DFT results

formula  space group  case  functional  result
ZnSnO3  C2/m  +1% uniaxial strain along [010]  PBEsol  m<sub>e</sub>* 0.17 m₀
rhombohedral CuInNCl  R3m, rhombohedral  -  optB88-vdW  cell volume per atom 16.2 Å³/atom
tetragonal TaTiC<sub>2</sub>  P4/mmm, tetragonal  at 5 GPa  PBEsol  lattice constant a 3.085 Å; cell parameter along the c axis 4.338 Å; theoretical density 10.17 g/cc; average nearest-neighbor distance ⟨d<sub>NN</sub>⟩ 2.169 Å; d<sub>min</sub>(Ti–first shell) 2.169 Å; distance from Ti to its farthest first-shell neighbor 2.181 Å
RhCu  P-6m2  +1% biaxial strain in the (0001) plane  SCAN  cell volume per atom 12.8 Å³/atom
rhombohedral Nb<sub>2</sub>CSi  R-3m, rhombohedral  -  PBEsol  E<sub>form</sub> -0.49 eV/atom
monoclinic Pd<sub>2</sub>Ni<sub>2</sub>SiGe<sub>3</sub>  Pm, monoclinic  +1% biaxial strain in the (001) plane  PBEsol  DOS within ~0.2 eV of E<sub>F</sub> 0.316 states/eV per atom; E(ε) − E(0) 1.568 meV/atom; average in-plane stress (σ<sub>xx</sub> + σ<sub>yy</sub>)/2 (tensile > 0) 1.863 GPa
orthorhombic In<sub>3</sub>P<sub>2</sub>As  Pmm2, orthorhombic  +2% biaxial strain in the (001) plane, other dimensions held  PBE0  calculated electronic band gap 1.36 eV
Mg6ZnO7  R-3m  +1.2% biaxial strain in the (0001) plane  rigid-ion Morse (force field)  cell volume per atom 9.6 Å³/atom